First-principles data

InGaZnO$_4$ (amorphous, quench rate = 270 K/ps), O atom (neighbours Ga at 1.84 Å (which has 4 O), Ga at 1.86 Å (4 O), In at 2.18 Å (5 O)), melt-quench model no. 4, without defects, 1 eV smearing, energy calibration from the experimental ZnO peak position
functional: LAK with a full core hole on r2SCAN geometries
remark: such values missed their lab check; a learned potential made the glass
oxygen K-edge photoabsorption onset (defined by σ reaching 0.25 Mb): 532.43 eV
O K-edge absorption centroid position in the 528–548 eV window: 538.44 eV
position of the 1st of 2 absorption peaks at the O K edge: 533.9 eV
energy of the 2nd of 2 peaks in the O K-edge XANES: 535.9 eV